{"formula": "IrSn2", "sg": "Fm-3m", "experimental value": "a = 6.34 Å (fluorite, 298 K)", "xc": "r²SCAN", "lattice constant a [Å]": 6.368}
{"formula": "CaTi2O4", "sg": "Cmcm", "case": "V substituting for Ti, 1 in 12", "xc": "r²SCAN", "lattice constant a [Å]": 3.067, "cell parameter along the b axis [Å]": 9.734, "unit-cell parameter c [Å]": 10.05, "average nearest-neighbor distance at the 6-coordinate dopant site [Å]": 2.094, "ΔV_atom/V_atom [%]": 0.315}